Simulation summary

[DD-PBE0 on HSE06 geometries] hexagonal La2O3 (space group P-3m1), Zr on La's site next to interstitial O, charge 0, spin 1/2, about Cs symmetry, nucleus: La with 7 O at 2.37 to 2.71 Å, 2.55 Å from the atom with the most spin, mean of 2 alike (remark: this charge is never the stable one; the isotropic part lacks core polarization): isotropic hyperfine constant a_iso of ¹³⁹La = -11.1 MHz, axial component T of the ¹³⁹La A-tensor (A∥ = a_iso + 2T) = 1.16 MHz